[GGA-PBEsol] BaLaNO (space group R3m) (remark: without LO-TO splitting): highest phonon wavenumber at q = 0 (without LO–TO splitting) = 443 cm^-1
[LDA] Hf4Nb2C3N3 (space group P2/m), neutral vacancy on the Hf sublattice (site 2 of 2), 24 atoms per supercell: D(E) averaged from about 0.4 eV below to about 0.4 eV above EF = 0.243 states/eV per atom
[GGA-PBEsol] Co2Pt6Ni(010) surface (space group Fmmm), 11.2 Å thin film: D(E) averaged from about 0.2 eV below to about 0.2 eV above EF = 1.053 states/eV per atom, spin polarization ratio near the Fermi energy = -42.18 %, maximum local spin moment = 2.035 μ_B
[optB86b-vdW] wolframite-type magnesium tungsten oxide, Rh dopant on a W site, on 1 of 8 sublattice sites (remark: doubtful: it includes the strain energy of another functional's geometry): ΔE_sub = 7.8 eV
[r²SCAN] YCu4Zn2 (space group I4/mmm): lattice parameter a = 6.394 Å, c-axis lattice parameter = 4.943 Å, D_calc = 7.787 g/cm³, average nearest-neighbor distance = 2.493 Å, shortest interatomic contact = 2.426 Å
[r²SCAN] NbRu3Co2Al4(110) surface (space group P4mm), 4.2 Å thin film: magnetic moment = 0.3 μB/atom
[OFR2] MgIrP (space group Pnma): D(E) averaged from about 0.4 eV below to about 0.4 eV above EF = 0.328 states/eV per atom
[vdW-DF] Ca2Pd4AgSb3 (space group P-4m2), In dopant on a Pd site (site 1 of 3), 25% In-doped: D(E) averaged from about 0.4 eV below to about 0.4 eV above EF = 0.383 states/eV per atom
[GGA-PBEsol] Pd3Ni (space group P4/mmm), neutral vacancy on the Pd sublattice (next to 4 Ni and 8 Pd), 32 atoms per supercell: D(E) averaged from about 0.4 eV below to about 0.4 eV above EF = 1.481 states/eV per atom, spin polarization ratio near the Fermi energy = -37.53 %, total magnetic moment per cell = 13.41 μ_B, maximum local spin moment = 0.940 μ_B
[SevenNet-l3i5 (machine-learned potential)] Bi4Se3O4 (space group Amm2): Hill shear modulus = 13.67 GPa, Hill-averaged Young's modulus = 38.65 GPa, νH = 0.414, aggregate compressional wave velocity VP = 3.301 km/s, isotropic aggregate VS = 1.267 km/s, Debye temperature ΘD from the average sound velocity = 157.2 K
[GGA-PBEsol] Sr2ZnAsBi (space group Cmc2_1): heat of formation = -0.8 eV/atom
[GGA-PBEsol] Y3AlN (space group Cmcm): D(E) averaged from about 0.4 eV below to about 0.4 eV above EF = 0.729 states/eV per atom, Hill shear modulus = 50.56 GPa, Hill-averaged Young's modulus = 125.5 GPa, νH = 0.241, aggregate compressional wave velocity VP = 5.551 km/s, isotropic aggregate VS = 3.243 km/s
[GGA-PBEsol] zircon-type thulium vanadate(100) surface, 3.5 Å thin film: surface energy per unit area = 0.6 J/m^2
[LDA] Y10Sn3As3 (space group P-62m): D(E) averaged from about 0.4 eV below to about 0.4 eV above EF = 0.758 states/eV per atom
[r²SCAN+SOC] Ta4Ga2N(100) surface (space group Pbam), 10.8 Å thin film: work function = 4.4 eV
[r²SCAN] ZrTaIr2 (space group P4/mmm), Au dopant on an Ir site, on 1 of 16 sublattice sites: ΔE_sub = 1.2 eV